Simulation summary

1. bare Ni(111) surface, ordered monolayer of the amine C4H11N (R-NH2 → RNH2*, R = butyl), molecular coverage 5.5 nm⁻², 2 per periodic cell: rev-vdW-DF2 (remark: this kind of calculation missed its lab check; such changes were mostly too negative) change in work function on coating -3.37 eV
2. unmodified TiC (100) surface, ordered monolayer of the amine C12H27N (R-NH2 → RNH2*, R = dodecyl), molecular coverage 5.36 nm⁻², 1 per periodic cell: optB88-vdW on rev-vdW-DF2 geometries (remark: this kind of calculation missed its lab check; such changes were mostly too negative; noisy by about 0.05 eV) change in work function on coating -2.59 eV
3. bare Au(111) surface, ordered monolayer of the carboxylic acid C12H24O2 (R-COOH → RCOO* + ½ H2, R = undecyl), molecular coverage 3.92 nm⁻², 2 per periodic cell: rev-vdW-DF2 (remark: this kind of calculation missed its lab check; such changes were mostly too negative; without the herringbone reconstruction) change in work function on coating -0.67 eV
4. bare Ta(110) surface, ordered monolayer of the sulfonic acid C4H10O3S (R-SO3H → RSO3* + ½ H2, R = butyl), molecular coverage 5.21 nm⁻², 2 per periodic cell: r2SCAN+rVV10 on rev-vdW-DF2 geometries (remark: this kind of calculation missed its lab check; such changes were mostly too negative) change in work function on coating -2.89 eV
5. bare W(110) surface, ordered monolayer of the phosphonic acid C11H23O3P (R-PO(OH)2 → RPO3H* + ½ H2, R = undec-10-enyl), molecular coverage 4.72 nm⁻², 1 per periodic cell: rev-vdW-DF2 (remark: this kind of calculation missed its lab check; such changes were mostly too negative) change in work function on coating -2.77 eV
6. bare Rh(111) surface, ordered monolayer of the thiol C10H5F17S (R-SH → RS* + ½ H2, R = 1H,1H,2H,2H-perfluorodecyl), molecular coverage 2.3 nm⁻², 1 per periodic cell: optB88-vdW on rev-vdW-DF2 geometries (remark: this kind of calculation missed its lab check; such changes were mostly too negative; noisy by about 0.05 eV) change in work function on coating -0.22 eV
7. bare GaN(10-10), ordered monolayer of the carboxylic acid C8H8O2 (R-COOH → RCOO* + H*, R = benzyl, H* on a surface anion), 3.04 molecules per nm², 1 per cell: BEEF-vdW on rev-vdW-DF2 geometries (remark: this kind of calculation missed its lab check; such changes were mostly too negative) change in work function on coating (the step in the vacuum level, with no band bending) -1.08 eV
8. bare Ir(111), ordered monolayer of C6H6O (R-OH → RO* + ½ H2, R = phenyl), 4.49 molecules per nm², 2 per cell: BEEF-vdW on rev-vdW-DF2 geometries (remark: this kind of calculation missed its lab check; such changes were mostly too negative) change in work function on coating -1.21 eV
9. hydroxylated α-Al2O3(1-102), with 4.1 terminal OH and 4.1 bridging OH per nm², ordered monolayer of the aminosilane C12H29NSi (O-H* + R-SiMe2(NMe2) → O-SiMe2R* + HNMe2, R = octyl), 2.74 molecules per nm², 2 per cell: r2SCAN+rVV10 on rev-vdW-DF2 geometries (remark: this kind of calculation missed its lab check; such changes were mostly too negative) change in work function on coating (the step in the vacuum level, with no band bending) 0.19 eV
10. H-passivated Si(111) surface with one H per top-layer Si, ordered monolayer of the alkene C8H7F9 (Si-H* + R-CH=CH2 → Si-CH2CH2R*, R = 1H,1H,2H,2H-perfluorohexyl), molecular coverage 3.13 nm⁻², 2 per periodic cell: optB88-vdW on rev-vdW-DF2 geometries (remark: this kind of calculation missed its lab check; such changes were mostly too negative) change in work function on coating (the step in the vacuum level, with no band bending) 0.33 eV
11. clean anatase TiO2(101) surface, ordered monolayer of the thiol C11H25NS (R-SH → RS* + H*, R = 11-aminoundecyl, H* on a surface anion), molecular coverage 5.17 nm⁻², 2 per periodic cell: optB88-vdW on rev-vdW-DF2 geometries (remark: this kind of calculation missed its lab check; such changes were mostly too negative; protons moved, so the layer isn't quite the equation's product) change in work function on coating (the step in the vacuum level, with no band bending) -1.20 eV
12. bare Ru(0001) surface, ordered monolayer of the carboxylic acid C19H38O2 (R-COOH → RCOO* + ½ H2, R = octadecyl), molecular coverage 4.54 nm⁻², 2 per periodic cell: optB88-vdW on rev-vdW-DF2 geometries (remark: this kind of calculation missed its lab check; such changes were mostly too negative; noisy by about 0.05 eV) change in work function on coating -1.59 eV
13. unmodified ZrO2(001) in the monoclinic phase, ordered monolayer of the amine C10H6F17N (R-NH2 → RNH2*, R = 1H,1H,2H,2H-perfluorodecyl), molecular coverage 3.73 nm⁻², 1 per periodic cell: optB88-vdW on rev-vdW-DF2 geometries (remark: this kind of calculation missed its lab check; such changes were mostly too negative; the surface may rebuild to a lower form) change in work function on coating (the step in the vacuum level, with no band bending) -1.41 eV
14. bare Al(111) surface, ordered monolayer of the sulfonic acid C18H38O3S (R-SO3H → RSO3* + ½ H2, R = octadecyl), molecular coverage 4.84 nm⁻², 1 per periodic cell: BEEF-vdW on rev-vdW-DF2 geometries (remark: this kind of calculation missed its lab check; such changes were mostly too negative; a thicker slab binds a little more weakly) change in work function on coating -1.85 eV
15. bare ZrN(100), ordered monolayer of the thiol C6H6S (R-SH → RS* + ½ H2, R = phenyl), 3.18 molecules per nm², 1 per cell: BEEF-vdW on rev-vdW-DF2 geometries (remark: this kind of calculation missed its lab check; such changes were mostly too negative) change in work function on coating 0.91 eV
16. unmodified TiN (100) surface, ordered monolayer of the phosphonic acid C11H25O4P (R-PO(OH)2 → RPO3H* + ½ H2, R = 11-hydroxyundecyl), molecular coverage 3.2 nm⁻², 2 per periodic cell: rev-vdW-DF2 (remark: this kind of calculation missed its lab check; such changes were mostly too negative) change in work function on coating 0.95 eV
17. unmodified AlN (10-10) surface, ordered monolayer of the carboxylic acid C5H10O2 (R-COOH → RCOO* + H*, R = butyl, H* on a surface anion), molecular coverage 3.24 nm⁻², 1 per periodic cell: BEEF-vdW on rev-vdW-DF2 geometries (remark: this kind of calculation missed its lab check; such changes were mostly too negative) change in work function on coating (the step in the vacuum level, with no band bending) -1.41 eV
18. bare Pt(111) surface, ordered monolayer of the alkyne C20H38 (R-C≡CH → RCC* + ½ H2, R = octadecyl), molecular coverage 5 nm⁻², 1 per periodic cell: optB88-vdW on rev-vdW-DF2 geometries (remark: this kind of calculation missed its lab check; such changes were mostly too negative; noisy by about 0.05 eV) change in work function on coating -1.98 eV
19. bare wurtzite ZnO(10-10), ordered monolayer of the phosphonic acid C12H27O3P (R-PO(OH)2 → RPO3H* + H*, R = dodecyl, H* on a surface anion), molecular coverage 2.98 nm⁻², 1 per periodic cell: BEEF-vdW on rev-vdW-DF2 geometries (remark: this kind of calculation missed its lab check; such changes were mostly too negative) change in work function on coating (the step in the vacuum level, with no band bending) -0.50 eV
20. unmodified NiAl (110) surface, ordered monolayer of the thiol C10H5F17S (R-SH → RS* + ½ H2, R = 1H,1H,2H,2H-perfluorodecyl), molecular coverage 2.47 nm⁻², 2 per periodic cell: rev-vdW-DF2 (remark: this kind of calculation missed its lab check; such changes were mostly too negative) change in work function on coating 0.07 eV
21. unmodified RuAl (110) surface, ordered monolayer of the alkyne C20H38 (R-C≡CH → RCC* + ½ H2, R = octadecyl), molecular coverage 5.32 nm⁻², 2 per periodic cell: rev-vdW-DF2 (remark: this kind of calculation missed its lab check; r2SCAN+rVV10's magnetism here may be an artefact; such changes were mostly too negative) change in work function on coating -1.23 eV
22. bare Re(0001), ordered monolayer of the amine C4H11N (R-NH2 → RNH2*, R = butyl), 5.08 molecules per nm², 1 per cell: rev-vdW-DF2 (remark: this kind of calculation missed its lab check; such changes were mostly too negative) change in work function on coating -3.05 eV
23. β-Si3N4(0001) surface bearing 6.0 OH and 6.0 NH per square nanometer, ordered monolayer of the silanetriol C11H24O3Si (O-H* + R-Si(OH)3 → O-Si(OH)2R* + H2O, R = undec-10-enyl), molecular coverage 2 nm⁻², 1 per periodic cell: rev-vdW-DF2 (remark: this kind of calculation missed its lab check; such changes were mostly too negative; the silanes aren't cross-linked) change in work function on coating (the step in the vacuum level, with no band bending) -0.36 eV
24. bare Pd(111) surface, ordered monolayer of the amine C10H6F17N (R-NH2 → RNH2*, R = 1H,1H,2H,2H-perfluorodecyl), molecular coverage 3.81 nm⁻², 1 per periodic cell: optB88-vdW on rev-vdW-DF2 geometries (remark: this kind of calculation missed its lab check; r2SCAN+rVV10's magnetism here may be an artefact; such changes were mostly too negative; noisy by about 0.05 eV) change in work function on coating -1.65 eV
25. 4H-SiC(0001) slab whose top Si atoms each carry one OH, ordered monolayer of the silanetriol C6H8O3Si (O-H* + R-Si(OH)3 → O-Si(OH)2R* + H2O, R = phenyl), molecular coverage 4.88 nm⁻², 2 per periodic cell: optB88-vdW on rev-vdW-DF2 geometries (remark: this kind of calculation missed its lab check; on the hexagonally stacked one of this polytype's two terraces; such changes were mostly too negative; the silanes aren't cross-linked; the uncoated slab has two close forms, which differ in work function) change in work function on coating (the step in the vacuum level, with no band bending) -0.13 eV
26. unmodified RuO2 (110) surface, ordered monolayer of the alcohol C8H18O (R-OH → RO* + H*, R = octyl, H* on a surface anion), molecular coverage 3.4 nm⁻², 2 per periodic cell: r2SCAN+rVV10 on rev-vdW-DF2 geometries (remark: this kind of calculation missed its lab check; r2SCAN+rVV10's magnetism here may be an artefact; such changes were mostly too negative; without spin, though the layer may be magnetic) change in work function on coating -0.55 eV
27. bare Cu(100), ordered monolayer of the phosphonic acid C12H24F3O3P (R-PO(OH)2 → RPO3H* + ½ H2, R = 12,12,12-trifluorododecyl), 3.94 molecules per nm², 1 per cell: r2SCAN+rVV10 on rev-vdW-DF2 geometries (remark: this kind of calculation missed its lab check; such changes were mostly too negative) change in work function on coating -0.04 eV
28. bare θ-TaN(0001), ending in Ta, ordered monolayer of the thiol C12H26S (R-SH → RS* + ½ H2, R = dodecyl), 5.38 molecules per nm², 2 per cell: rev-vdW-DF2 (remark: this kind of calculation missed its lab check; such changes were mostly too negative) change in work function on coating -2.55 eV
29. bare Ag(111) surface, ordered monolayer of the carboxylic acid C7HF5O2 (R-COOH → RCOO* + ½ H2, R = pentafluorophenyl), molecular coverage 2.78 nm⁻², 1 per periodic cell: r2SCAN+rVV10 on rev-vdW-DF2 geometries (remark: this kind of calculation missed its lab check; such changes were mostly too negative) change in work function on coating 0.74 eV
30. bare tetragonal SrTiO3(001), SrO-ended, ordered monolayer of the carboxylic acid C13H26O2 (R-COOH → RCOO* + H*, R = dodecyl, H* on a surface anion), 4.95 molecules per nm², 3 per cell: BEEF-vdW on rev-vdW-DF2 geometries (remark: this kind of calculation missed its lab check; such changes were mostly too negative; includes a rearrangement of the surface) change in work function on coating (the step in the vacuum level, with no band bending) 2.14 eV
31. unmodified MgO (100) surface, ordered monolayer of the phosphonic acid C12H27O3P (R-PO(OH)2 → RPO3H* + H*, R = dodecyl, H* on a surface anion), molecular coverage 4.55 nm⁻², 2 per periodic cell: optB88-vdW on rev-vdW-DF2 geometries (remark: this kind of calculation missed its lab check; such changes were mostly too negative; protons moved, so the layer isn't quite the equation's product; the molecules pull a cation off the surface, and may etch it) change in work function on coating (the step in the vacuum level, with no band bending) 0.07 eV
32. uncoated hexagonal La2O3 (0001), ordered monolayer of the phosphonic acid C6H7O3P (R-PO(OH)2 → RPO3H* + H*, R = phenyl, H* on a surface anion), molecular coverage 4.99 nm⁻², 2 per periodic cell: optB88-vdW on rev-vdW-DF2 geometries (remark: this kind of calculation missed its lab check; such changes were mostly too negative; protons moved, so the layer isn't quite the equation's product; includes a rearrangement of the surface) change in work function on coating (the step in the vacuum level, with no band bending) -0.39 eV